{"compound": "cubic Al(100)/cubic Bi₁₂GeO₂₀(100)", "method": "r2SCAN+rVV10 with HSE06 band edges", "remark": "this method failed a lab check: a barrier's change between two metals on one substrate", "electron barrier [eV]": 0.389, "hole barrier [eV]": 2.98}